Computed values

According to r²SCAN+rVV10, a vacuum-separated HfO₂ (101) slab containing 12 cation planes and constructed from the non-centrosymmetric orthorhombic structure (space group Pca2_1) (P ∥ c, 1×2 cell, 1 O²⁻ moved (P− face → P+ face) per 73 Å²) (remark: not checked against measurements) has a ratio of mid-film to bulk polar displacement along the bulk polar direction of 105 %, a modulus of the in-plane polar displacement u_IP (cations relative to anions, slab centre) of 0.204 Å and a mid-film polar displacement δ_z (cations relative to anions, z toward the positive face) of 0.222 Å.
According to r²SCAN-D4//ωB97X-D3(BJ), the gas-phase reaction MoOCl4 + Si(NH2)(OSiH3)3 → MoO(NHSi(OSiH3)3)Cl3 + HCl (second reactant: a molecular model of an amino group on oxide; surface modeled: silicon oxynitride) (remark: not checked against measurements) has an enthalpy barrier at 298 K with respect to the free reactants on the singlet potential energy surface of 14.8 kJ/mol.
According to ωB97M-V/C-PCM//B3LYP-D4, the aqueous cleavage of the Zn-O bond of Zn(OH)(H2O)2-OZn(OH)(H2O)2 (a cluster model of an oxide of In, Ga, Zn or Sn, such as IGZO or ITO) by NH2OH (by its O) (3 extra explicit H2O, [etchant] = 1 M, incoming ligand coordinates to the metal first) (remark: this method missed its lab check; includes the metal's uptake of water; the metal may hold too few waters; forms with a further bridge, which can be much lower, were left out) has a Gibbs free energy of the reactant complex relative to the separated reactants at 25 °C of -18.8 kJ/mol, a ΔG‡(TS1) vs. separated reactants (Zn–O formation, 25 °C) of 12.3 kJ/mol, a ΔG(INT) relative to isolated reactants (bond unbroken, new metal-bound group other than H₂O, T = 25 °C) of -14.6 kJ/mol, a G(TS2) − G(separated reactants) for the Zn–O bond-breaking step at 25 °C of 19.5 kJ/mol and a relative free energy of the product complex (PC) at 25 °C, with the sum of the isolated reactants set to zero of 17.4 kJ/mol.
At the r²SCAN level, an O atom (bonded to 1 In and 2 Ga; to 1 In, 2 Ga and 1 Zn without the defect; 3.76 Å from the defect) at interstitial H (charge +1; as a hydroxyl; nearest metals Zn at 2.6 Å, In at 2.6 Å, In at 2.8 Å, Zn at 2.8 Å and Ga at 3.0 Å) in a-InGaZnO (In:Ga:Zn = 1:1:2) (remark: not checked against measurements; a learned potential made the glass; without the cell's charged background, about 0.2 eV higher per unit of positive charge; with the core hole its sign may differ) shows an O 1s XPS binding energy shift (initial-state approximation) referenced to the mean of all O sites in the defect-free film of -0.18 eV and an O 1s BE shift (initial state only, same atom, defective minus pristine) of -0.32 eV.
According to r²SCAN, an unsupported (111) film with a thickness of 0.5 nm, made of titanium disilicide in Fddd (a < b < c setting, 8 atomic planes, Si-terminated top and bottom, as-cut spacing of 0.28 Å to the next Si plane, 300 K, I ∥ [1-10]) (remark: not checked against measurements; partly reconstructed from the ideal cut) has a Sharvin conductance per unit width with E_F shifted by -0.2 eV of 2.29 G₀/nm, a Sharvin conductance per unit width with E_F shifted by -0.1 eV of 2.38 G₀/nm, a Sharvin conductance per unit width with E_F shifted by +0.1 eV of 1.84 G₀/nm and a Sharvin conductance per unit width with E_F shifted by +0.2 eV of 1.64 G₀/nm.
At the transition-state theory on HSE06-D3(BJ)//r²SCAN+rVV10 level, the reaction MoF6 → MoF5* + F* at a full inhibitor layer of acetic acid (bound by AcOH + OH* → C2H3O2* + H2O; 5.4 per nm²), less one molecule per cell, on OH-terminated amorphous Al₂O₃ (7.2 OH nm⁻²) (supercell area 1.11 nm², p_gas = 10 Pa) (remark: not checked against measurements; one patch of a glass that a learned potential made; the reference layer relaxed to a lower form; the slab has a lower form; with estimated vibrations) shows a log10 of the rate constant from the adsorbed state in s⁻¹ at 400 °C of -2.2.
According to rev-vdW-DF2, substitutional F at the Ti site 3.1 Å below the Si/Ti-terminated TiSi(210) surface (axes b < c < a, F relaxes off the site) (remark: this method missed its lab check on pure metals) has a substitutional formation energy E_f (μ_F from gaseous HF minus 1/2 H₂, μ_Ti from bulk solid Ti) of 3.22 eV and an E_segr from a like site at 5.1 Å depth to this site (negative if exothermic) of -0.64 eV.
According to ωB97M-V/SMD//B3LYP-D4 with no outer waters, [Co(C₃H₂O₄)₂(H₂O)₂]2− in water (octahedral, quartet, ligand bound by 4 carboxyl O; ligand, in any protonation state: malonate) has a Co–O(carboxyl) Wiberg bond index of 0.19 and a cobalt–water Wiberg bond order (WBO) of 0.12.
According to HSE06, the Ga_Al defect in Al₇BN₈ in Cm (chemically ordered alloy, 4b position with a first shell of 4 N at a mean radius of 1.90 Å, each μ fixed at its elemental-phase value) (remark: not checked against measurements) has an E_form (E_F at midgap) of 1.86 eV, a q minimizing the formation energy E_f(q) at E_F = E_g/2 above the VBM of 0.00 e, a formation energy E_f of the defect with charge +2 for a Fermi level at the top of the valence band of 0.46 eV and a formation energy E_f of the defect with charge 0 for a Fermi level at the top of the valence band of 1.86 eV.
At the scalar-relativistic MP2 level, an isolated neutral Na–Si atom pair (collision: head-on, energy: CM frame, electronic state: lowest found) (remark: not checked against measurements) shows an internuclear separation at closest approach for E = 1000 eV of 0.3534 Å and an internuclear separation at closest approach for E = 3000 eV of 0.2173 Å.
At the ωB97M(2) with measured sublimation enthalpies and rev-vdW-DF2's formation energy of the solid level, the reaction 3 RhF6(g) + 17/2 SiH4(g) → Rh3Si4(s) + 9/2 SiF4(g) + 17 H2(g) (remark: the same calculation in ωB97M-V missed its lab check) shows a ΔH_rxn(298 K) of -58.83 eV.
According to transition-state theory on rev-vdW-DF2//r²SCAN+rVV10, the reaction H* + H* → H2(g) (recombinative desorption) at two neighbouring top atoms (Ga-H and Ga-H) on H-covered GaN(0001), with one In atom in the nearest like top site that isn't bonded to the site (75% H coverage of the top-layer atoms, lateral cell area 1.05 nm²) (remark: r2SCAN+rVV10 missed its lab check on barriers) has a log₁₀ of the first-order rate constant for barrier crossing at 700 °C, in s⁻¹ of 2.2, a log₁₀ of the first-order rate constant for barrier crossing at 900 °C, in s⁻¹ of 4.3 and a log₁₀ of the first-order rate constant for barrier crossing at 1100 °C, in s⁻¹ of 5.8.